| compound | system | method | remark | log10[k_des(product) (s⁻¹)] at 400 °C | lg of the reactive collision probability at the surface at 400 °C |
|---|---|---|---|---|---|
| non-crystalline Al2O3 with 7.2 surface OH groups per square nanometer | reaction [C2H5S2]* + MoO2Cl2 → Cl* + [C2H5S2]MoO2Cl at a full inhibitor layer of 1,2-ethanedithiol (bound by ethanedithiol + OH* → C2H5S2* + H2O; 2.7 per nm²), less one molecule per cell,, A = 1.11 nm², P = 10 Pa | transition-state theory on r²SCAN+rVV10 | not checked against measurements; one patch of a glass that a learned potential made; the slab has a lower form; with estimated vibrations | 12.6 | -1.2 |